[r2SCAN] Eu2MgH6 [P-3m1]: formation energy = -0.55 eV per atom
[r2SCAN] orthorhombic YbPt2Si [No. 63], nonmagnetic calculation: formation energy = -1.10 eV per atom
[r2SCAN] tetragonal In4SbP3 [No. 121]: formation energy = -0.32 eV per atom
[r²SCAN+rVV10] tetragonal Li2BaSb2 [No. 139]: formation energy = -0.95 eV per atom
[PBE] cubic barium monotelluride (BaTe) [No. 221]: formation energy = -1.66 eV per atom; vs experimental value: BaTe (Fm-3m): formation enthalpy = -269.6 kJ/mol
[r2SCAN] orthorhombic YMgTa2N4 [No. 58]: formation energy = -1.47 eV per atom
[r2SCAN] LiBe(SO4)F [Cc]: formation energy = -2.28 eV per atom
[HSEsol] NaCaBi [F-43m]: formation energy = -0.77 eV per atom